Computed values

* magnesium zinc selenide MgZnSe2 in P3m1, no. 156: AM05 average electron effective mass 0.13 m_e
* InGaSeTe in Cm, no. 8: r2SCAN+D3(BJ) average electron effective mass 0.15 m_e
* indium gallium sulfide InGaS2 in P3m1, no. 156: r2SCAN+D3(BJ) average electron effective mass 0.19 m_e
* Sr4SeS3 in Pm-3m, no. 221: DFT (PBE) average electron effective mass 0.41 m_e
* Hf2ZrTiS8 in P2/m, sheet, 1 layer: PBE+D3(BJ) average electron effective mass 0.52 m_e
* SnGe5Si10 in P1, no. 1: DFT (PBE) (remark: doubtful) average electron effective mass 0.22 m_e
* MoTe4Br in P-1, no. 2, isolated sheet, 1 ML: PBE+D3(BJ) average electron effective mass 0.38 m_e
* beta-gallium(II) sulfide, isolated sheet, 1 ML: PBE+D3(BJ) (remark: doubtful) average electron effective mass 0.54 m_e
* InAl2AsSb2 in Cm: PBE+D4 average electron effective mass 0.06 m_e
* CdZnSiO4 in Imma, no. 74: r2SCAN meta-GGA average electron effective mass 0.30 m_e
* zinc cadmium aluminum oxide ZnCdAl4O8 in F-43m, no. 216: DFT (PBE) average electron effective mass 0.31 m_e
* cesium zinc selenide Cs6ZnSe4 in P6_3mc, no. 186: DFT (PBEsol) average electron effective mass 0.27 m_e
* BiSbSTe2, isolated sheet: PBE+D3(BJ) average electron effective mass 0.10 m_e
* Mg4H2O5 in P-3m1, no. 164: DFT-LDA average electron effective mass 0.40 m_e
* Lu2Si4TaNbO16 in P-4m2: r2SCAN meta-GGA average electron effective mass 2.12 m_e
* Mo2S3Se in P2_1/m, no. 11, isolated sheet, 1 ML: optB88-vdW average electron effective mass 0.48 m_e